First-principles data

- wurtzite-phase Al₀.₆₇Sc₀.₃₃N(0001) layer between two platinum (111) contacts held at the same potential, 8 cation planes thick, ordered alloy with zigzag chains of the rarer cation, fcc Pt strained to fit the film, abrupt single-domain model, polarized from bottom to top, with one added H atom in the layer of cation plane 5 from the bottom, one per 55 Å², neutral cell, planes counted from the interface that the polarization points away from: r2SCAN+rVV10 (remark: not checked against measurements) layer-resolved out-of-plane cation–anion polar shift (cation layer 7) 0.56 Å, layer-resolved out-of-plane cation–anion polar shift (cation layer 8) 0.61 Å